Within DFT-LDA, ordered AlP₀.₆Sb₀.₄ [C2] is found to have a calculated electronic band gap of 1.25 eV.
A Si-on-Al substitution (Si_Al) in ordered In₀.₅Al₀.₅P [P4̄m2] (1 of 8 replaced) was studied in PBE+D3(BJ) (remark: doubtful: it includes the strain energy of another functional's geometry), where its substitution energy equals 2.02 eV.
The (100) surface of HfNbO4 [Pmmn] (5.4 Å film) was studied in PW91, where its WF equals 3.43 eV.
Within HSE06@PBE, a wurtzite AlAs(101̄0) slab (10.5-Å-thick slab) is found to have a calculated electronic band gap of 2.25 eV. Measurements on bulk AlAs (F-43m) find a band gap of 2.16 eV (approximate).
Within DFT-LDA, a Ti₂Ag(110) slab [I4/mmm] (8.1-Å-thick slab) is found to have a DOS near EF (about ±0.2 eV) of 1.448 states/eV per atom.
An As-on-N substitution (As_N) (site 1 of 2) in TaNbN [P31m] (1 of 9 replaced) was studied in GGA-PBEsol, where its substitution energy equals 5.49 eV.
Within GGA-PBE, a PdPtTe₂(112̄0) slab [P3̄m1] (4.2-Å-thick slab) is found to have a calculated electronic band gap of 0.00 eV.
A Mg-on-Ag substitution (Mg_Ag) in AgLi₅AlSn [R3m] (1 of 4 replaced) was studied in PBE+D3(BJ) (remark: doubtful: it includes the strain energy of another functional's geometry), where its substitution energy equals 0.13 eV.
Within r²SCAN, a Si-on-B substitution (Si_B) in BAl₃P₂As₂ [P3m1] (1 of 4 replaced) is found to have a calculated largest gap near EF of 0.653 eV and a calculated highest occupied to lowest unoccupied eigenvalue gap of 0.000 eV.
Within PBE+D3(BJ), a neutral Sn vacancy (V_Sn) in ordered MgSn₀.₅Ge₀.₅O₃ [R3] (40-atom supercell, elemental reference states) (remark: doubtful: it includes the strain energy of another functional's geometry) is found to have a defect formation enthalpy ΔHf of 10.53 eV.
Within DFT-LDA, Cr₃AlO₄Cl₄ [Amm2] is found to have a net magnetic moment μ of 0.75 Bohr magnetons per atom.
Within GGA-PBEsol, neutral O in an interstitial position (Oᵢ) in MoN [P3m1] (36-atom simulation cell, N-rich chemical potentials) is found to have a defect formation enthalpy ΔHf of 1.42 eV.